{"compound": "Ga6Ni6Li", "space_group": "Immm", "method": "r2SCAN", "ΔE_f [eV/atom]": -0.40}
{"compound": "Pt8V", "space_group": "I4/mmm", "method": "r2SCAN", "K_0 [GPa]": 267}
{"compound": "pyrochlore Sn2Lu2O7", "method": "an optimally tuned hybrid with spin-orbit coupling", "calculated bandgap energy [eV]": 5.17}
{"compound": "AlTa12", "space_group": "R-3m", "method": "r2SCAN", "ΔE_f [eV/atom]": 0.07}
{"compound": "Er4P3Te", "space_group": "P63/mmc", "method": "r2SCAN", "remark": "4f moments left out", "net spin moment [μ_B/atom]": 0.00}
{"compound": "AgMg2InSe4", "space_group": "Cm", "method": "r2SCAN", "atomic volume [A^3/atom]": 27.1}
{"compound": "Au3Mg2Sc", "space_group": "P-3m1", "system": "(11-20) surface", "method": "r2SCAN", "E_vac − E_F [eV]": 3.93}
{"compound": "Zr2C", "space_group": "P-3m1", "method": "PBEsol", "ρ_calc [g cm⁻³]": 6.37, "ΔE vs. competing phases [meV atom⁻¹]": 61, "electronic density of states at the Fermi level N(E_F) [per eV per atom]": 0.55}
{"compound": "Mo6AgSe8 Chevrel phase", "system": "(01-12) surface", "method": "r2SCAN", "γ_surf [J m-2]": 0.44}
{"compound": "LaNi4As3O12", "space_group": "P1", "method": "r2SCAN+U+rVV10", "G [GPa]": 50, "Young's modulus (Y) [GPa]": 125}
{"compound": "Ti4VGa3", "space_group": "I4/mmm", "system": "(112) surface", "method": "r2SCAN", "E_vac − E_F [eV]": 4.13}
{"compound": "FeIn3Al8Sb12", "space_group": "P1", "system": "(101) surface", "method": "r2SCAN+rVV10", "remark": "may be polar", "γ_surf [J m-2]": 0.74}
{"compound": "Pt5Er", "space_group": "P6/mmm", "system": "(11-21) surface", "method": "r2SCAN", "E_vac − E_F [eV]": 4.96}
{"compound": "PtSi15B8P8", "space_group": "C2", "system": "(11-2) surface", "method": "r2SCAN", "remark": "perhaps lowered by a distortion", "γ_surf [J m-2]": 1.45}
{"compound": "Ni2CoSc8", "space_group": "C2/m", "method": "r2SCAN+rVV10", "ρ_calc [g cm⁻³]": 4.21, "ΔE vs. competing phases [meV atom⁻¹]": 2, "cohesive energy per atom [eV/atom]": 4.64, "electronic density of states at the Fermi level N(E_F) [per eV per atom]": 0.80}
{"compound": "WNiSrBaO6", "space_group": "F-43m", "system": "(210) surface", "method": "r2SCAN+U", "γ_surf [J m-2]": 1.22}
{"compound": "Al2InN3", "space_group": "P6_3mc", "method": "G0W0 from r2SCAN", "calculated fundamental band gap from G₀W₀ [eV]": 2.80}
{"compound": "Au3LaGe2", "space_group": "C2/m", "method": "r2SCAN", "net spin moment [μ_B/atom]": 0.00}
{"compound": "CoFe5", "space_group": "Cmmm", "system": "H_{i}", "method": "r2SCAN", "interstitial hydrogen binding energy [eV]": -0.16, "excess volume of the cell with one added H atom over the pristine cell [Å³]": 2.6, "ΔM_tot of the cell on adding one H atom [μB]": 0.09, "loss of net moment upon insertion of a single hydrogen atom [μB]": -0.09}
{"compound": "AlRbSiO4", "space_group": "Pna2_1", "method": "r2SCAN", "ρ_calc [g cm⁻³]": 3.16, "ΔE vs. competing phases [meV atom⁻¹]": -49, "cohesive energy per atom [eV/atom]": 5.94, "experiment": "density 3.14 g/cm³"}
{"compound": "LiNdS2", "space_group": "P21/c", "method": "HSE06", "remark": "4f levels left out", "calculated bandgap energy [eV]": 2.46}
{"compound": "stannite-type InZn2CuSe4", "system": "neutral Va_{Zn}", "method": "r2SCAN", "M_tot(with vacancy) − M_tot(pristine) [μB]": 0.00}
{"compound": "Sb3Se4", "space_group": "R-3m", "system": "(01-15) surface", "method": "r2SCAN+rVV10", "ionization potential [eV]": 4.96}
{"compound": "Pt4NaGe4", "space_group": "I422", "method": "r2SCAN", "ρ_calc [g cm⁻³]": 10.40, "ΔE vs. competing phases [meV atom⁻¹]": 20, "cohesive energy per atom [eV/atom]": 4.84, "electronic density of states at the Fermi level N(E_F) [per eV per atom]": 0.15}